WMo7N8 [P2/m], +1% biaxial strain in the (100) plane, other dimensions held | SevenNet-0 (machine-learned potential) | energy relative to the unstrained cell 5.194 meV/atom | mean in-plane stress, positive in tension 7.990 GPa
B5P3As2 [R3m, rhombohedral], under uniaxial strain of -3% in the [0001] direction | DFT (LDA) | energy relative to the unstrained cell 13.92 meV/atom | uniaxial stress, positive in tension -12.52 GPa
InGa2AlO6 [R3, rhombohedral], under uniaxial strain of +0.5% in the [0001] direction | SevenNet-0 (machine-learned potential) | energy relative to the unstrained cell 0.183 meV/atom | uniaxial stress, positive in tension 1.124 GPa
Cd4TeS3 [P-43m, cubic], under uniaxial strain of +0.8% in the [111] direction | Stillinger-Weber (force field) | energy relative to the unstrained cell 0.501 meV/atom | uniaxial stress, positive in tension 0.752 GPa
MgCd4O5 [Cm, monoclinic], under uniaxial strain of +1% in the [010] direction | DFT-PBEsol | energy relative to the unstrained cell 0.261 meV/atom | uniaxial stress, positive in tension 0.548 GPa
Ni3Fe [R-3m, rhombohedral], (0001) biaxial strain, ε = +1.5% | EAM (force field) | energy relative to the unstrained cell 5.374 meV/atom | mean in-plane stress, positive in tension 5.046 GPa
BaSrCaMgSi2O8 [P3m1, trigonal], under uniaxial strain of +3% in the [0001] direction | rigid-ion Morse (force field) | energy relative to the unstrained cell 7.110 meV/atom | uniaxial stress, positive in tension 5.522 GPa
InGaSeTe [Fmmm], +1.5% biaxial strain in the (001) plane | DFT-PBE | energy relative to the unstrained cell 1.806 meV/atom | mean in-plane stress, positive in tension 0.733 GPa
Sr2AlNbO6 [P4/mmm], +1.6% biaxial strain in the (001) plane | DFT (LDA) | energy relative to the unstrained cell 7.297 meV/atom | mean in-plane stress, positive in tension 6.256 GPa
BST 50/50 (BaSrTi2O6) [P4/mmm, tetragonal], under uniaxial strain of +0.5% in the [001] direction | r2SCAN+D3(BJ) | energy relative to the unstrained cell 0.271 meV/atom | uniaxial stress, positive in tension 1.397 GPa
monoclinic aluminum orthoniobate, (001) biaxial strain, ε = -1.5% | SevenNet-l3i5 (machine-learned potential) | energy relative to the unstrained cell 5.780 meV/atom | mean in-plane stress, positive in tension -5.194 GPa
rock-salt lanthanum monophosphide [Fm-3m, cubic], [110], [001] shear strain component = +1.2% | AM05 | energy relative to the unstrained cell 0.426 meV/atom | shear stress 0.424 GPa
Ga3AlP2As2 [Amm2, orthorhombic], under uniaxial strain of -2.4% in the [010] direction | DFT-PBE | energy relative to the unstrained cell 5.099 meV/atom | uniaxial stress, positive in tension -2.965 GPa
SiGe [Imm2], -0.5% biaxial strain in the (001) plane | PET-OMat-S (machine-learned potential) | energy relative to the unstrained cell 0.502 meV/atom | mean in-plane stress, positive in tension -0.683 GPa
HfSnS2Se2 [P3m1, trigonal], (0001) biaxial strain, ε = +2% | rev-vdW-DF2 | energy relative to the unstrained cell 7.859 meV/atom | mean in-plane stress, positive in tension 2.580 GPa
Hg3STe2 [P3m1, trigonal], under uniaxial strain of +0.75% in the [0001] direction | PBE+D3 | energy relative to the unstrained cell 0.276 meV/atom | uniaxial stress, positive in tension 0.369 GPa
MgCdCu2O4 [Pm, monoclinic], [010], [100] shear strain component = +1.2% | PET-OMat-S (machine-learned potential) | energy relative to the unstrained cell 0.155 meV/atom | shear stress 0.294 GPa
MgZnO2 [Pmc21], +1% uniaxial strain along [100] | rigid-ion Morse (force field) | energy relative to the unstrained cell 0.319 meV/atom | uniaxial stress, positive in tension 0.864 GPa
Ge3Si5 [P3m1, trigonal], (0001) biaxial strain, ε = -1.5% | DFT-PBEsol | energy relative to the unstrained cell 6.471 meV/atom | mean in-plane stress, positive in tension -3.328 GPa
W2MoCrC4 [Pmm2, orthorhombic], (001) biaxial strain, ε = -0.5% | MACE-MPA-0 (machine-learned potential) | energy relative to the unstrained cell 1.199 meV/atom | mean in-plane stress, positive in tension -3.900 GPa
PbBaZr2O6 [P4/mmm], -1% uniaxial strain along [100] | DFT-PBEsol | energy relative to the unstrained cell 1.434 meV/atom | uniaxial stress, positive in tension -2.951 GPa
Ge3SiO8 [R-3], -1% biaxial strain in the (10-10) plane | DFT-PBEsol | energy relative to the unstrained cell 3.235 meV/atom | mean in-plane stress, positive in tension -6.017 GPa
Mg2Cd4ZnS7 [R-3m], +2% biaxial strain in the (0001) plane | DFT (r2SCAN) | energy relative to the unstrained cell 7.100 meV/atom | mean in-plane stress, positive in tension 2.925 GPa
InGaPSb [P3m1], +1.2% biaxial strain in the (0001) plane | PBE+D3(BJ) | energy relative to the unstrained cell 2.745 meV/atom | mean in-plane stress, positive in tension 1.510 GPa
Si3C [R3m, rhombohedral], under uniaxial strain of -1% in the [0001] direction | DFT-PBE (remark: doubtful) | energy relative to the unstrained cell 0.957 meV/atom
ScTaPd6 [P4/mmm, tetragonal], under uniaxial strain of +1.5% in the [110] direction | PET-OMat-S (machine-learned potential) | energy relative to the unstrained cell 2.363 meV/atom | uniaxial stress, positive in tension 3.073 GPa
In2AlP2As [Cm, monoclinic], under uniaxial strain of +1% in the [010] direction | DFT-PBEsol | energy relative to the unstrained cell 0.685 meV/atom | uniaxial stress, positive in tension 0.908 GPa
CuAlCr4S8 [F-43m], +1% biaxial strain in the (111) plane | PET-OMat-S (machine-learned potential) | energy relative to the unstrained cell 1.706 meV/atom | mean in-plane stress, positive in tension 1.629 GPa
Li6NBr3 [I4/m, tetragonal], under uniaxial strain of -4.5% in the [100] direction | DFT-PBE | energy relative to the unstrained cell 3.883 meV/atom | uniaxial stress, positive in tension -1.440 GPa
Cu2SiO4 [I4_1/amd, tetragonal], (001) plane strained biaxially by +2.4%, remaining dimensions unchanged | SevenNet-l3i5 (machine-learned potential) | energy relative to the unstrained cell 16.90 meV/atom | mean in-plane stress, positive in tension 9.751 GPa
stannite copper cadmium germanium selenide [I-42m, tetragonal], (001) biaxial strain, ε = -3.6% | PET-OMAD-S (machine-learned potential) | energy relative to the unstrained cell 12.82 meV/atom | mean in-plane stress, positive in tension -2.608 GPa
lithium indate (LiInO2) [I4_1/amd, tetragonal], (001) biaxial strain, ε = -1.2% | AM05 | energy relative to the unstrained cell 2.293 meV/atom | mean in-plane stress, positive in tension -2.696 GPa